Within HSE06 ΔSCF on r2SCAN+rVV10 geometries, a surface O atom (bonded to 3 Hf; 3.9 Å below the adsorbate-free surface's top heavy atom) beside reacted Si(nPr)Cl3 (split into C3H7Cl2Si (on O) and Cl (on Hf)) on a-HfO₂ (6.7 OH/nm²) (surface concentration Γ = 0.84 nm⁻²) (remark: its lab check passed, but had no case like this; one small patch, and a learned potential made the glass; other products may be lower) is found to have an O 1s core ionization energy (relative to the vacuum level of the surface with no adsorbate, calibrated using one experimental peak) of 534.16 eV and an O 1s CLS relative to the substrate component of -0.19 eV. Within ωB97M-V//ωB97X-D3(BJ), the removal of CH₃ from gaseous CF₃CH₂CH₃ to leave CF₃CH₂ (parent molecule: 1,1,1-trifluoropropane) (remark: not checked against measurements) is found to have a BDE at 0 K of 4.00 eV. Acetic acid adsorbed on bare Ru(0001) (1.01 nm² cell) was studied in rev-vdW-DF2//r2SCAN+rVV10 (remark: this method missed its lab check on desorption), where its molecular E_ads, negative for exothermic adsorption equals -0.92 eV. An O atom (bonded to 1 In, 2 Ga and 1 Zn; 3.34 Å from the defect) at interstitial H (charge +1; as a hydroxyl; nearest metals Ga at 2.3 Å, Zn at 2.6 Å, Zn at 2.7 Å, Ga at 2.9 Å and In at 3.1 Å) in low-density amorphous structure of InGaZnO₄ at 5.53 grams per cubic centimetre was studied in LAK on r2SCAN geometries (remark: such values missed their lab check; a learned potential made the glass), where its C_Q(¹⁷O) equals 2.77 MHz. the gas-phase dissociative ionization e⁻ + SnMe3Ph → SnMe3⁺ + Ph + 2 e⁻ was studied in PBE0-D3(BJ)//ωB97X-D3(BJ) (remark: not checked against measurements), where its thermochemical threshold at 0 K equals 9.59 eV. A vacancy–vacancy defect pair (VTi–VO) in rutile titania (q = -2) was studied in r²SCAN, where its Bader charge of one Ti atom 3.0 Å from the defect center equals 2.25 e, its Bader charge of one O atom 3.1 Å from the defect center equals -1.01 e, its Bader charge of one Ti atom 3.3 Å from the defect center equals 2.30 e, its O Bader charge averaged over 3 atoms located 3.6 Å from the center of the defect equals -1.19 e, its Bader charge of one Ti atom 3.6 Å from the defect center equals 2.31 e and its Bader charge of one O atom 3.8 Å from the defect center equals -1.18 e. Y substituting for Zr paired with an O vacancy at the 180° domain wall on (010) in polar orthorhombic (Pca2₁) ZrO₂ (Pbca-type DW (tetragonal-mode reversal, no polar-layer shift), charge state +1, complex at (0, 0, 0) and (-0.25, -0.25, -0.25) of the nonpolar parent, 3-coordinate O site, 54 Å² of DW per complex, DW migration with O crossing the cation plane) was studied in PBEsol on r2SCAN+rVV10 geometries (remark: not checked against measurements; a lower path may be missing; a well on the path isn't counted; uncorrected for its images' field, which can attract the wall), where its largest overall uphill energy for the domain wall to get past the defect, easier of the two directions equals 0.743 eV and its largest overall uphill energy for the domain wall to get past the defect, harder of the two directions equals 1.361 eV. the reaction MoH2Cp2* → MoHCp2* + H* on Mo(110) precovered with 1.7 (Cp) per nm² (1.75 nm² of surface per periodic cell) was studied in harmonic transition-state theory on rev-vdW-DF2 (remark: this method missed its lab check on clean surfaces' barriers; may be too fast, as any rise to the separated fragments isn't counted), where its log₁₀ of the forward rate constant k_f (s⁻¹) at 200 °C equals 9.7, its log₁₀ of the forward rate constant k_f (s⁻¹) at 300 °C equals 10.4, its log₁₀ of the forward rate constant k_f (s⁻¹) at 400 °C equals 10.9 and its log10(reaction probability per collision from the gas) at 300 °C, site blocking by the layer ignored equals 0.0. Within rev-vdW-DF2, the reaction Ir(acac)(CO)2* → Ir(acac)(CO)* + CO* on Ir(111) precovered with 7.4 O per nm² (1.61 nm² cell, acac: acetylacetonate) is found to have an iridium-carbon distance in the activated complex (bond being broken) of 3.00 Å, an abs(ν_imag) at the TS, rigid slab of 48 cm^-1 and a Bader charge on the adsorbate in the transition state (net) of 0.12 e. The reaction [C3H6Cl2Si]H* + RuO4 → [C3H6Cl2Si]ORuO2(OH)* at a full inhibitor layer of trichloro(propyl)silane (bound by Si(nPr)Cl3 + H* → SiC3H7Cl2* + HCl; 2.6 per nm²) on non-crystalline Si₃N₄ with 4.3 surface NH₂ and 4.3 surface NH per square nanometer (A = 1.16 nm², P = 10 Pa) was studied in transition-state theory on r2SCAN+rVV10 (remark: not checked against measurements; its edge-sharing tetrahedra may be unusually reactive; one patch of a glass that a learned potential made; the slab has a lower form; with estimated vibrations), where its log10 of the site-normalised net rate (s⁻¹) at 150 °C, parallel reactions not considered equals -7.2, its log10 of the site-normalised net rate (s⁻¹) at 250 °C, parallel reactions not considered equals -5.7 and its log10 of the site-normalised net rate (s⁻¹) at 350 °C, parallel reactions not considered equals -5.0. Within a collision-limit estimate on r2SCAN-D4//PBE0-D3(BJ) with Lindemann falloff, the gas-phase reaction Rh(acac)3 → Rh(acac)2 + acac (acac: acetylacetonate) (remark: not checked against measurements) is found to have a log10 of the upper-bound rate coefficient in s⁻¹ (300 °C, 100 Pa N₂ buffer gas) of -5.9. interstitial H near the a-HfO₂/a-Al₂O₃ interface (4.6 Å from interface 2 in a-Al₂O₃, bonded to 1 O for q = +1 and to 2 Al for q = -1) was studied in HISS (remark: one site in one model; the same calculation in HSE06 missed its lab check), where its U_eff = E(q+1) + E(q−1) − 2E(q) at q = 0 equals -3.18 eV. Within transition-state theory on optB88-vdW//r2SCAN+rVV10, bis(acetylacetonato)dicarbonylruthenium adsorbed on a full inhibitor layer of acetic acid (bound by AcOH + OH* → C2H3O2* + H2O; 3.4 per nm²), less one molecule per cell, on a-SiO₂ (4.1 OH/nm²) (cell footprint 1.45 nm²) (remark: not checked against measurements; one patch of a glass that a learned potential made; the slab has a lower form; with estimated vibrations) is found to have an activation energy for molecular desorption from the Arrhenius equation at 250 °C of 1.17 eV, a log10 of the molecular desorption rate constant in s⁻¹ at 150 °C of 4.8, a log10 of the molecular desorption rate constant in s⁻¹ at 250 °C of 7.5 and a log10 of the molecular desorption rate constant in s⁻¹ at 350 °C of 9.2. Within r2SCAN-D4/SMD//B3LYP-D4, the aqueous reaction H3PO4 + SiCl(OSiH3)3 → SiCl(OSiH3)2(OP(O)(OH)2) + SiH3(OH) (undissociated molecules at 1 mol/L in pure water, no explicit solvent) (remark: checked against only a few measurements) is found to have a Gibbs free energy change for the reaction at 25 °C of 22.7 kJ mol⁻¹. the aqueous oxidation of the Si-Si bond of Si(SiH3)2(OH)-SiH3 (a cluster model of silicon) by peracetic acid with HF (3 further explicit waters, etchant at 1 mol/L, its parts already together, multistep oxidation) was studied in ωB97M-V/SMD//B3LYP-D4 (remark: this method missed its lab check; the change with temperature is unreliable), where its Gibbs free energy barrier at 80 °C (largest rise from the reactants or any preceding minimum) equals 99.4 kJ mol⁻¹ and its log10 of the pseudo-first-order Eyring rate constant per bond in s⁻¹ at 80 °C and 1 mol/L preassociated etchant equals -1.8. Within RPBE//rev-vdW-DF2, CH adsorbed on the Si-terminated CoSi₂(111) surface (remark: the same calculation in rev-vdW-DF2 missed its lab check) is found to have an E_form using CH₄ gas and H₂ gas as references of 2.31 eV.